DFT results

YGa3Al2 (P-3m1), (10-10) surface plane, 7.8 Å slab | HSE12 | density of states within about 0.2 eV of the Fermi level: 0.269 states/eV per atom